CdI2-type palladium ditelluride, under uniaxial strain of +2% in the [1-100] direction
functional: PBEsol
lowest ω_opt(Γ) (< 0 if imaginary): 78.05 cm-1

HfSiC2 in P3m1, trigonal
functional: MACE-MPA-0 (machine-learned potential)
B0: 164 GPa

MgPbSn2O6 in R3, rhombohedral
functional: PBE
volume per atom: 13.3 Å³/atom

Mg2ZnO3 in P-3m1, trigonal, under biaxial strain of +2.4% in the (0001) plane
functional: GW (G₀W₀@PBE)
theoretical band gap Eg: 5.24 eV

BaTi2HfO6 in P4/mmm, tetragonal
functional: AM05
theoretical band gap Eg: 0.00 eV

MgCdS2 in R3m
functional: PET-OMat-S (machine-learned potential)
remark: without LO-TO splitting
top zone-centre optical mode: 322 cm-1

double perovskite barium magnesium tungstate in Fm-3m, cubic, under biaxial strain of -0.8% in the (001) plane
functional: optB88-vdW
strain energy: 1.272 meV/atom
mean in-plane stress σ∥ (positive = tensile): -1.941 GPa

ordered Sn0.25Si0.75 in R3m, rhombohedral
functional: GW (G₀W₀@PBE)
theoretical band gap Eg: 0.60 eV

μ-Ta7Co6
functional: RPBE
formation energy from the elements: -0.23 eV/atom

CoPt3Ge4 in Pm, monoclinic, under biaxial strain of +2.25% in the (001) plane
functional: PBEsol
remark: doubtful: the average over energy may be far from the value at the Fermi level itself, and can even change the other way
near-Fermi-level density of states (DOS, window half-width ≈ 0.2 eV): 0.367 states/eV per atom

ZnGeSi2N4 in I-4, tetragonal, at 1.5 GPa
functional: PBE
near-Fermi-level density of states (DOS, window half-width ≈ 0.2 eV): 0.079 states/eV per atom

ordered In0.5Ga0.5S0.25Se0.75, 2D form, +1.5% in-plane biaxial strain
functional: PBEsol
CBM effective mass: 0.19 m_e